First-principles data

Formula, Symmetry, Method, Result
ScSbO₄, C2/c, DFT-HSE06, calculated least direct gap 4.59 eV; density 5.70 g/cm³; energy above competing phases 79 meV/atom
LuWO₄, P2/c, r2SCANh, calculated least direct gap 1.43 eV; density 10.01 g/cm³; energy above competing phases 55 meV/atom
CaPt₃O₆, Cmmm, DFT-HSE06, calculated band gap 1.14 eV
Cs3MgF5, I4/mcm, DFT-r2SCAN, formation energy -3.19 eV per atom